First-principles data

At the RPBE ΔSCF on r2SCAN+rVV10 geometries level, a B atom (in BCl2; bonded to 2 Cl, and to O of the surface) of reacted BCl3 (split into BCl2 (on O and Ru) and Cl (on Ru)) on Ru(0001) slab with an ordered (2×2) overlayer of O adatoms in threefold hcp positions (¼ monolayer) (coverage 0.99 × 10¹⁴ cm⁻²) (remark: its lab check passed, but had no case like this; other products may be lower) shows a core-level B 1s binding energy (from the Fermi level, calibrated to one measured line) of 191.52 eV.

According to PBEsol ΔSCF on r2SCAN+rVV10 geometries, a B atom (in BCl2; bonded to 2 Cl, and to O of the surface) of reacted BCl3 (split into BCl2 (on O) and Cl (on Al)) on amorphous Al2O3 with 7.2 F per nm² (coverage 0.90 per nm²) (remark: its lab check passed, but had no case like this; one small patch, and a learned potential made the glass; the surface is metastable, as it has a lower form; other products may be lower) has a core-level B 1s binding energy (from the vacuum level of the adsorbate-free surface, calibrated to one measured line) of 199.18 eV.

According to RPBE ΔSCF on r2SCAN+rVV10 geometries, a B atom (in BCl2; bonded to 2 Cl, and to Ir of the surface) of reacted BCl3 (split into BCl2 (on Ir) and Cl (on Ir)) on bare Ir(111) (coverage 0.98 per nm²) (remark: its lab check passed, but had no case like this; other products may be lower) has a core-level B 1s binding energy (from the Fermi level, calibrated to one measured line) of 190.73 eV.

At the HSE06 ΔSCF on r2SCAN+rVV10 geometries level, a B atom (in BClHO; bonded to O and Cl, and to O of the surface) of the adsorbed product of the step O-BCl2* + H2O → O-BCl(OH)* + HCl (earlier: BCl3 binds at O-H and loses Cl as HCl) on α-cristobalite SiO<sub>2</sub>(101) surface with 4.9 single silanol groups per nm² (coverage 0.61 × 10¹⁴ cm⁻²) (remark: its lab check passed, but had no case like this; the product may have lower forms) shows a core-level B 1s binding energy (from the vacuum level of the adsorbate-free surface, calibrated to one measured line) of 199.00 eV.

At the r2SCAN ΔSCF on r2SCAN+rVV10 geometries level, a B atom (bonded to 3 H, and to 3 Cu of the surface) of intact adsorbed BH3 on bare Cu(111) (coverage 1.14 per nm²) (remark: its lab check passed, but had no case like this) shows a core-level B 1s binding energy (from the Fermi level, calibrated to one measured line) of 187.78 eV.

At the r2SCAN ΔSCF on r2SCAN+rVV10 geometries level, a B atom (bonded to 4 H and B, and to Ru of the surface) of intact adsorbed B2H6 on clean RuAl(110) surface (coverage 1.00 × 10¹⁴ cm⁻²) (remark: its lab check passed, but had no case like this; at best metastable, as a reacted form is lower) shows a core-level B 1s binding energy (from the Fermi level, calibrated to one measured line) of 189.87 eV.

At the PBEsol ΔSCF on r2SCAN+rVV10 geometries level, a B atom (bonded to 3 Cl, and to O of the surface) of intact adsorbed BCl3 on OH/H-terminated Si(100)-(2×1) (one of each per dimer, all OH on the same side of the dimer row) (coverage 0.85 × 10¹⁴ cm⁻²) (remark: its lab check passed, but had no case like this; at best metastable, as a reacted form is lower) shows a core-level B 1s binding energy (from the vacuum level of the adsorbate-free surface, calibrated to one measured line) of 197.61 eV.